Calculated properties

At the rev-vdW-DF2 level, a 6-layer stack of BN in Ab Bc Ab Bc Ab Bc stacking (sites lettered from the bottom, anions in capitals) (remark: not checked against measurements) shows a ⟨φ⟩_2 − ⟨φ⟩_1 (layer averages of the electrostatic potential at the atoms, numbered from the lowest layer) of 157.2 mV, a ⟨φ⟩_3 − ⟨φ⟩_2 (layer averages of the electrostatic potential at the atoms, numbered from the lowest layer) of -128.7 mV, a ⟨φ⟩_4 − ⟨φ⟩_3 (layer averages of the electrostatic potential at the atoms, numbered from the lowest layer) of 130.6 mV, a ⟨φ⟩_5 − ⟨φ⟩_4 (layer averages of the electrostatic potential at the atoms, numbered from the lowest layer) of -132.1 mV and a ⟨φ⟩_6 − ⟨φ⟩_5 (layer averages of the electrostatic potential at the atoms, numbered from the lowest layer) of 102.9 mV.

At the optB86b-vdW level, a 5-layer stack of MoS2 in AbA CaC AbA CaC AbA stacking (sites lettered from the bottom, anions in capitals) (remark: not checked against measurements) shows a ⟨φ⟩_2 − ⟨φ⟩_1 (layer averages of the electrostatic potential at the atoms, numbered from the lowest layer) of 65.8 mV, a ⟨φ⟩_3 − ⟨φ⟩_2 (layer averages of the electrostatic potential at the atoms, numbered from the lowest layer) of -56.8 mV, a ⟨φ⟩_4 − ⟨φ⟩_3 (layer averages of the electrostatic potential at the atoms, numbered from the lowest layer) of 56.8 mV and a ⟨φ⟩_5 − ⟨φ⟩_4 (layer averages of the electrostatic potential at the atoms, numbered from the lowest layer) of -65.8 mV.

According to rev-vdW-DF2 with spin-orbit coupling, a 5-layer stack of WSe2 in AbA BaB CbC BaB AbA stacking (sites lettered from the bottom, anions in capitals) (remark: not checked against measurements) has a ⟨φ⟩_2 − ⟨φ⟩_1 (layer averages of the electrostatic potential at the atoms, numbered from the lowest layer) of 10.7 mV, a ⟨φ⟩_3 − ⟨φ⟩_2 (layer averages of the electrostatic potential at the atoms, numbered from the lowest layer) of 50.7 mV, a ⟨φ⟩_4 − ⟨φ⟩_3 (layer averages of the electrostatic potential at the atoms, numbered from the lowest layer) of -50.7 mV and a ⟨φ⟩_5 − ⟨φ⟩_4 (layer averages of the electrostatic potential at the atoms, numbered from the lowest layer) of -10.7 mV.

At the r2SCAN+rVV10 level, a 5-layer stack of WS2 in AbA BcB CaC BcB AbA stacking (sites lettered from the bottom, anions in capitals) (remark: not checked against measurements) shows a ⟨φ⟩_2 − ⟨φ⟩_1 (layer averages of the electrostatic potential at the atoms, numbered from the lowest layer) of -46.3 mV, an interlayer charge transfer (electrons moving from layer 1 up to layer 2) of 1.63 ×10¹² cm⁻², a ⟨φ⟩_3 − ⟨φ⟩_2 (layer averages of the electrostatic potential at the atoms, numbered from the lowest layer) of -54.1 mV, an interlayer charge transfer (electrons moving from layer 2 up to layer 3) of 1.70 ×10¹² cm⁻², a ⟨φ⟩_4 − ⟨φ⟩_3 (layer averages of the electrostatic potential at the atoms, numbered from the lowest layer) of 54.1 mV and an interlayer charge transfer (electrons moving from layer 3 up to layer 4) of -1.70 ×10¹² cm⁻².